First-principles data

ωB97M-V//r2SCAN+rVV10 gives the reaction Y(hfac)2* + Hhfac(g) → Y(hfac)3* + H* (on O) at a top Y atom (originally bonded to 5 O) on Y2O3 (bixbyite), (111) surface, no adsorbates (surface unit cell of 1.94 nm²) (remark: not checked against measurements; a state may be metastable) a reaction energy of the ligand's uptake of -2.74 eV.

ωB97M-V//r2SCAN+rVV10 predicts that the reaction Zr(OCH3)2* + F* + Si(CH3)3(OCH3)(g) → Zr(OCH3)3* + SiF(CH3)3(g) at a top Zr atom (originally bonded to 6 F) on β-ZrF4(100) (1.54 nm² cell) (remark: not checked against measurements; a state may be metastable) has a reaction energy of the ligand's uptake of -0.07 eV.

RPBE//r2SCAN+rVV10 predicts that the reaction AlBr* + F* + HBr(g) → AlBr2* + HF(g) at a top Al atom (originally bonded to 2 O and 2 F) on a-Al2O3 surface, F surface density 7.2 nm⁻² (surface unit cell of 1.11 nm²) (remark: not checked against measurements; a state may be metastable; one patch of a glass that a learned potential made; the surface is metastable, as it has a lower form) has a reaction energy of the ligand's uptake of 0.28 eV.

ωB97M-V//r2SCAN+rVV10 gives the reaction Hf* + F* + Ga(NMe2)3(g) → Hf(NMe2)* + GaF(NMe2)2(g) at a top Hf atom (originally bonded to already come out onto the surface, 6.3 Å from its site, and has 6 F) on fluorinated (-111) facet of m-HfO2 carrying 18.3 F per square nanometre (1.31 nm² supercell with the surface rebuilt) (remark: not checked against measurements; the surface has many rebuilt forms, and lower ones may exist; the surface is metastable, as it has a lower form) a reaction energy of the ligand's uptake of 0.24 eV.

rev-vdW-DF2//r2SCAN+rVV10 gives the reaction In* + H(Me2amd)(g) → In(Me2amd)* + H* (on O) (Me2amd = N,N'-dimethylacetamidinate) at a top In atom (originally bonded to 5 O) on In2O3 (bixbyite), (111) surface, no adsorbates (surface unit cell of 1.78 nm²) (remark: not checked against measurements) a reaction energy of the ligand's uptake of -1.44 eV.

HSE06-D3(BJ)//r2SCAN+rVV10 gives the reaction Al(C2H5)* + F* + Zn(C2H5)2(g) → Al(C2H5)2* + ZnF(C2H5)(g) at a top Al atom (originally bonded to 4 F and 2 O) on amorphous AlOF (1.39 nm² supercell with the surface rebuilt) (remark: not checked against measurements; a state may be metastable; one site of one small amorphous model) a reaction energy of the ligand's uptake of 1.59 eV.

ωB97M-V//r2SCAN+rVV10 gives the reaction Zr(OCH3)2* + CH3OH(g) → Zr(OCH3)3* + H* (on O) at a top Zr atom (originally bonded to 6 O) on bare monoclinic ZrO2(-111) (1.33 nm² cell) (remark: not checked against measurements; a state may be metastable) a reaction energy of the ligand's uptake of -1.08 eV.

rev-vdW-DF2//r2SCAN+rVV10 gives the reaction AlI2* + F* + SiI4(g) → AlI3* + SiFI3(g) at a top Al atom (originally bonded to 5 F) on α-AlF3(01-12) at its fivefold site (1.92 nm² cell) (remark: not checked against measurements; a state may be metastable) a reaction energy of the ligand's uptake of 0.88 eV.